Simulation summary

Within PET-MAD-S 1.6+D3(BJ) (machine-learned potential), trigonal Sn$_{3}$PtS$_{8}$ [P$\bar{3}$m1] (remark: without LO-TO splitting) is found to have a highest zone-center phonon frequency of 376 cm⁻¹.
Within MACE-MPA-0 (machine-learned potential), tetragonal NiSiP$_{2}$ [P$\bar{4}$m2] (remark: without LO-TO splitting) is found to have a highest zone-center phonon frequency of 344 cm⁻¹.
trigonal NaLiTa$_{2}$S$_{4}$ [P$\bar{3}$m1] was studied in DFT (PBEsol) (remark: without LO-TO splitting), where its highest zone-center phonon frequency equals 436 cm⁻¹.
Within PET-OMAD-S (machine-learned potential), Au₂ZnGeS₄ [Pmn2₁] (remark: without LO-TO splitting) is found to have a highest zone-center phonon frequency of 371 cm⁻¹.
Within DFT (PBEsol), tetragonal MgAg$_{6}$Al [P4/mmm] (remark: without LO-TO splitting) is found to have a highest zone-center phonon frequency of 235 cm⁻¹.
orthorhombic Pd$_{4}$AuCuSn$_{2}$ [Pmmm] ((001) plane strained biaxially by -1.5%) was studied in DFT (PBEsol) (remark: without LO-TO splitting), where its highest zone-center phonon frequency equals 212 cm⁻¹.
tetragonal MgBeZn$_{2}$Se$_{4}$ [I$\bar{4}$2m] was studied in MACE-MPA-0 (machine-learned potential) (remark: without LO-TO splitting), where its highest zone-center phonon frequency equals 451 cm⁻¹.
tetragonal NbRu$_{8}$ [I4/mmm] was studied in PET-OMat-S (machine-learned potential) (remark: without LO-TO splitting), where its highest zone-center phonon frequency equals 218 cm⁻¹.